Calculated properties

TiWC (#156), +2% equibiaxial strain in (10-10) / r²SCAN (remark: doubtful) / density of states within about 0.2 eV of the Fermi energy: 0.222 states/eV per atom
B<sub>3</sub>N<sub>2</sub>P (#44) / PET-MAD-S 1.6 (machine-learned potential) / lowest optical-branch frequency at the BZ center (negative for an imaginary mode): 401.5 cm^-1
TiTaMo<sub>2</sub> (#47) / EAM (force field) / bulk modulus K: 202 GPa
SrAl<sub>2</sub>TiO<sub>6</sub> (#123), cell parameters taken from SrAl<sub>2</sub>HfO<sub>6</sub> / MACE-MPA-0 (machine-learned potential) / elastic stiffness constant C<sub>44</sub>: 83.79 GPa / polycrystalline Poisson's ratio ν (Hill average): 0.260 / aggregate compressional wave velocity V<sub>P</sub>: 8.076 km/s / polycrystalline shear wave velocity: 4.601 km/s / Debye temperature (elastic): 699.9 K
MgCo<sub>6</sub>P<sub>4</sub> (#187) / PET-OMat-S (machine-learned potential) / formation energy per atom: -0.65 eV per atom
Janus SnSSe, 1.5 GPa / PBE+D3(BJ) / relative volume change: -4.275 %
HfZrSe<sub>4</sub> (#164), biaxially strained by +2.25% in the (0001) plane, cell otherwise fixed / PBE+D3(BJ) / calculated energy band gap: 0.26 eV
AlBSb<sub>2</sub>, 2D slab / LDA / electron affinity (EA): 4.27 eV
Ge<sub>3</sub>Si<sub>5</sub> (#156), sheared by +1.8% between the [1-100] and [11-20] axes / GGA-PBE / mean nearest-neighbour (NN) spacing: 2.400 Å / minimum distance from Ge to its nearest neighbors: 2.411 Å / longest Ge–neighbour distance in the first coordination sphere: 2.446 Å
CuSiSb2 (P4/mmm), at 2 GPa / rSCAN / density of states within about 0.2 eV of the Fermi energy: 0.470 states/eV per atom
SrRu2GeO6 (P4/mmm), at 2 GPa / HSEsol (remark: doubtful) / largest local spin magnetic moment μ<sub>spin</sub>: 1.072 μ_B
MgZn<sub>4</sub>S<sub>4</sub>Se (#160), ε_[1-100] = +0.75%, uniaxial / LDA / calculated lowest direct band-gap energy E<sub>dir</sub>: 1.597 eV